Computed values

At the HSE06 level, hexagonal BaNiS3 [P63/mmc] (remark: doubtful) shows a computed electronic band gap of 0.68 eV.
According to HSE06, tetragonal CoNiW2 [I4/mmm] has a density of states N(E) averaged over approximately EF ± 0.4 eV of 0.466 states/eV per atom, a spin polarization near the Fermi level of 22.16 % and a largest local magnetic moment (spin contribution) of 1.675 Bohr magnetons.
At the r²SCAN level, tetragonal SiTaTi [P4/mbm] (1 + 1 superlattice) shows an average volume per atom of 15.7 Å^3/atom.
According to PBEsol+DMFT, monoclinic AlBMn [C2/m] has a largest screened d-shell local moment in the paramagnetic phase of 0.209 Bohr magnetons, a maximum equal-time d-shell moment of 1.868 Bohr magnetons and a m*/m_band of 1.345.